Computed values

| formula | symmetry | system | functional | surface energy [J/m²] |
|---|---|---|---|---|
| W2AlB2 | Cmmm | (111) surface | r²SCAN | 2.51 |
| monoclinic LuAg4Sc3S8(001) slab | #6 | - | r²SCAN | 0.67 |